Simulation summary

Formula & System & Theory & Remark & Result \\
\hline
a-In–Ga–Zn–O with cation ratio In:Ga:Zn = 3:2:1 & Ga atom (bonded to 4 O at 1.84 to 1.93 Å), defect-free, quenched sample 8 & DFT (r2SCAN) & such values missed their lab check; a learned potential made the glass & quadrupole coupling C_Q of ⁷¹Ga 8.1 MHz; field-gradient asymmetry η 0.14 \\
gallium zinc oxide (amorphous, 5 Ga per 1 Zn) & Ga atom (bonded to 5 O; 3.40 Å from the defect) at an O vacancy holding two H (charge 0; as two H on metals; the missing O was bonded to 3 Ga; nearest metals Ga at 1.9 Å, Ga at 2.1 Å, Ga at 2.6 Å, Ga at 3.0 Å and Ga at 3.4 Å) & LAK on r²SCAN geometries & such values missed their lab check; a learned potential made the glass & quadrupole coupling C_Q of ⁷¹Ga -11.4 MHz \\